3C-silicon carbide in F-43m, Ti_Si center, electrically neutral by GGA-PBEsol (remark: from a small supercell, whose images affect the defect strongly) → distance between Ti and its 4 nearest C neighbours 1.99 Å, harmonic titanium–carbon stretch constant for the 4 closest carbon atoms 12.0 eV/Å²